{"formula": "amorphous InGaZnO4", "case": "O atom (neighbours Ga at 2.07 Å (which has 5 O), In at 2.09 Å (5 O), In at 2.13 Å (6 O), Zn at 2.27 Å (5 O)), 1 eV broadening applied, energies calibrated with the experimental ZnO peak, for defect-free quenched realization 7 after reorganising to a lower-energy structure", "xc": "r2SCAN with a full core hole", "remark": "not checked against measurements; a learned potential made the glass", "maximum cross-section σ_max of the 1st of 2 O K-edge absorption peaks [Mb]": 0.76, "peak absorption cross section at the oxygen K edge (2nd peak out of 2) [Mb]": 0.86}
{"formula": "the reaction CH3CCH2* → CH3CCH* + H* on Ni/Si-terminated NiSi(111)", "xc": "harmonic transition-state theory on RPBE//rev-vdW-DF2", "log10 of the forward rate coefficient in s⁻¹ at 200 °C": -0.3, "log10 of the forward rate coefficient in s⁻¹ at 300 °C": 2.1, "log10 of the forward rate coefficient in s⁻¹ at 400 °C": 3.9, "log₁₀(k_−1/s⁻¹), reverse step, per site with θ = 1 for each reacting adsorbate, T = 300 °C": 1.9}